{"formula": "calcium nickel phosphide (Ca2NiP)", "sg": "Amm2", "xc": "PBEsol", "E_form [eV/atom]": -0.72}
{"formula": "lanthanum copper oxide (LaCuO2)", "sg": "P6_3/mmc", "xc": "PBEsol", "E_form [eV/atom]": -2.32}
{"formula": "Mg6TiNb2Pb3 intermetallic", "sg": "C2/m", "xc": "HSE06", "E_form [eV/atom]": 0.09}
{"formula": "AsBiSeTe2", "sg": "R-3m", "xc": "r²SCAN+rVV10", "E_form [eV/atom]": -0.17}
{"formula": "Mg2HfZrRh4 intermetallic", "sg": "P4/mmm", "xc": "PET-MAD-S 1.6 (machine-learned potential)", "E_form [eV/atom]": -0.88}
{"formula": "CHfNbSb", "sg": "P6_3mc", "xc": "PET-OMat-S (machine-learned potential)", "E_form [eV/atom]": -0.60}
{"formula": "aluminum bismuth telluride (AlBiTe2)", "sg": "C2/c", "xc": "PBEsol", "E_form [eV/atom]": -0.19}
{"formula": "Zr2TiRh intermetallic", "sg": "P4/mmm", "xc": "AM05", "E_form [eV/atom]": -0.38}
{"formula": "La2CdCu", "sg": "P4/mmm", "xc": "PET-OMat-S (machine-learned potential)", "E_form [eV/atom]": -0.24}
{"formula": "GeNb2SiTa2", "sg": "P4mm", "xc": "MACE-MPA-0 (machine-learned potential)", "E_form [eV/atom]": -0.39}
{"formula": "Li2SrPbBi2 intermetallic", "sg": "P-3m1", "xc": "r²SCAN+D3(BJ)", "E_form [eV/atom]": -0.67}
{"formula": "Rb2V2Br5Cl", "sg": "Amm2", "xc": "r2SCAN", "remark": "not the ground state", "E_form [eV/atom]": -1.74}